crystal; system; method; remark; result
pristine ruthenium (0001) substrate; "surface Ru atom (bonded to 9 Ru, and to Hf of the adsorbate; 0.1 Å below the adsorbate-free surface's top heavy atom) beside intact adsorbed Hf(OiPr)4, areal coverage of 0.63 per square nanometer"; r²SCAN on r²SCAN+rVV10 geometries; -; "Ru Bader charge (ground state) -0.38 e; Bader charge on core-ionised Ru, counting the hole's positive charge -0.64 e"
added Ru atom in a-CaMgSi2O6; net charge +2, mean of the cells; DFT-r2SCAN; a learned potential made the glass; "QTAIM charge of Ru at the transition state of migration 1.08 e; total magnetisation at the diffusion saddle point 1 Bohr magnetons; closest-atom distance from Ru in the transition-state configuration for migration 2.04 Å; deformation energy of the glass at the diffusion transition state 3.00 eV"